Calculated properties

With r²SCAN, we obtain for monoclinic HfZr$_{5}$C$_{4}$ (space group C2/m, no. 12) a ΔE$_{f}$ of -0.83 eV/atom.
With r²SCAN, we obtain for tetragonal LaInO (space group P4/nmm, no. 129) a theoretical density of 6.25 g cm⁻³, a decomposition energy (negative if stable) of 23 meV atom⁻¹, a cohesive energy per atom of 5.34 eV/atom and a Fermi-level density of states of 0.48 per eV per atom.
Calculations on Rh3SnTe5 (space group P2/m) with r²SCAN yield a ΔE$_{f}$ of -0.49 eV/atom.
With r2SCAN+rVV10, we obtain for Na2ReBr6 (space group P-31m) an interlayer slip barrier per unit area of 1.09 meV/Å^2 and a barrier height for layer gliding (at the higher-barrier gap where there are two) of 1.09 meV/Å^2.
Calculations on tetragonal AgIn$_{3}$As$_{2}$Te$_{2}$ (space group P$\bar{4}$m2, no. 115) with HSE06 yield a magnetization M of 0.00 μ_B/atom.
With r²SCAN, we obtain for Pb in dilute solid solution in hexagonal Ni$_{2}$Si$_{3}$ (space group P6$_{3}$/mmc, no. 194) a Pb solution enthalpy of 1.66 eV, a solution enthalpy ΔH$_{sol}$ of Pb at the solid solubility limit of 1.66 eV, a misfit volume of Pb of 12.7 Å³ and a binding energy of the lead–vacancy complex of 0.52 eV.
Calculations on a neutral O vacancy in Ca2NiTeO6 (space group P21/c) (O-rich) with r²SCAN yield an energy of formation of 3.54 eV.
Calculations on hexagonal InGaSe$_{3}$(10$\bar{1}$0) (space group P6$_{1}$, no. 169) with r²SCAN (remark: perhaps lowered by a distortion) yield a surface energy of 0.36 J m⁻².